Computed values

LAK ΔSCF on r2SCAN geometries gives a Ga atom (neighbours O at 1.84, 1.87 and 1.89 Å; H at 1.52 Å; nearest metal Zn at 2.97 Å; 1.52 Å from the defect) at an O vacancy with one H 3.7 Å away (charge -1; as H on metal; the missing O was bonded to 1 In, 1 Ga and 2 Zn; the metals nearest to the vacant site are Ga at 1.2 Å, Ga at 1.7 Å, Ga at 2.8 Å, Zn at 3.0 Å and In at 3.3 Å) in amorphous InGaZnO4 (cooled at 3 K/ps) (remark: not checked against measurements; a learned potential made the glass; it may ionize in a larger cell; metals trap two of the electrons, and in HSE06 such forms are almost never as stable as charge +1; without the cell's charged background, about 0.2 eV higher per unit of positive charge) a ΔBE(Ga 2p) relative to the Ga mean in the defect-free film of 0.00 eV. HSE06 ΔSCF on r2SCAN geometries predicts that a Ga atom (neighbours O at 1.87, 1.89, 1.96, 1.97 and 2.03 Å; nearest metal Ga at 2.97 Å; 3.92 Å from the defect) at an O vacancy (charge +2; the missing O was bonded to 3 Ga; nearest metals Ga at 2.1 Å, Ga at 2.4 Å, Ga at 3.0 Å, Ga at 3.1 Å and Ga at 3.6 Å) in a-In-Ga-O (cation ratio In:Ga = 1:5) (remark: not checked against measurements; a learned potential made the glass; includes a lasting rearrangement of the glass; without the cell's charged background, about 0.2 eV higher per unit of positive charge) has a ΔBE(Ga 2p) relative to the Ga mean in the defect-free film of -0.39 eV. HSE06 ΔSCF on r2SCAN geometries predicts that a Ga atom (neighbours O at 1.95, 2.00, 2.09, 2.32 and 2.34 Å; H at 1.55 Å; nearest metal Ga at 3.07 Å; 1.55 Å from the defect) at interstitial H (charge -1; as H on metal; nearest metals Ga at 1.6 Å, Ga at 2.8 Å, Ga at 2.9 Å, Ga at 3.0 Å and Ga at 3.2 Å) in non-crystalline Ga$_{2}$O$_{3}$ (remark: not checked against measurements; a learned potential made the glass; usually not the lowest form at this charge; without the cell's charged background, about 0.2 eV higher per unit of positive charge) has a ΔBE(Ga 2p) relative to the Ga mean in the defect-free film of -0.11 eV. LAK ΔSCF on r2SCAN geometries predicts that a Ga atom (with a share of the trapped electrons; neighbours O at 1.91, 1.92 and 1.94 Å; nearest metal Ga at 2.51 Å; 1.6 Å from the defect) at an O vacancy (charge 0; the missing O was bonded to 2 Ga and 1 Zn; nearest metals Ga at 1.5 Å, Ga at 1.6 Å, Zn at 3.3 Å, Ga at 3.3 Å and Ga at 3.5 Å) in amorphous Ga-Zn oxide (Ga:Zn = 2:1) (remark: not checked against measurements; a learned potential made the glass) has a ΔBE(Ga 2p) relative to the Ga mean in the defect-free film of -0.32 eV. LAK ΔSCF on r2SCAN geometries gives a Ga atom (neighbours O at 1.77, 1.86, 1.86 and 1.93 Å; nearest metal Ga at 3.15 Å) in a-In-Ga-O (cation ratio In:Ga = 1:2) (defect-free, quenched sample 7) (remark: not checked against measurements; a learned potential made the glass) a ΔBE(Ga 2p) relative to the Ga mean in the defect-free film of -0.19 eV. HSE06 ΔSCF on r2SCAN geometries predicts that the Li$_{\mathrm{Ga}}$-H$_{\mathrm{i}}$ associate in wurtzite gallium mononitride in P6$_{3}$mc, no. 186 (charge -1, atom: Ga with 4 N at 1.91 to 1.97 Å and 1 Li at 2.66 Å, 2.7 Å from the defect) (remark: such values missed their lab check, which had only other elements) has a Ga 2p core-level binding energy shift from the defect-free crystal of -0.57 eV. HSE06 ΔSCF predicts that a Ga atom (bonded to 5 O at 1.90 to 2.08 Å; 2.1 Å from the defect's centre; 7.0 Å into the β-Ga2O3 from the other interface) at an O vacancy (charge 0; 6.0 Å into the β-Ga2O3 from the interface) in a stack of a-Al$_{2}$O$_{3}$/β-Ga$_{2}$O$_{3}$($\bar{2}$01) (remark: atoms' shifts narrowly missed their lab check; one small model of the interface; the glass has partly ordered) has an E$_{B}$ shift of Ga 2p referenced to the mean line in β-Ga$_{2}$O$_{3}$ without the defect of 0.00 eV.